Calculated properties

elementary step RuOF4* + Zn* → RuOF3* + ZnF* on Ru(0001); rev-vdW-DF2 (remark: the saddle is only one stage's, and another may be higher; DFT didn't follow the whole path); Ru-F separation at the saddle point for the dissociating bond: 2.10 angstrom; F-Zn bond length in the transition state (forming bond): 2.19 angstrom; absolute value of the transition-state imaginary frequency, frozen slab: 21 cm⁻¹; transition-state net Bader charge of the adsorbate: -1.40 e; change in forward activation energy on including zero-point energy: -0.02 eV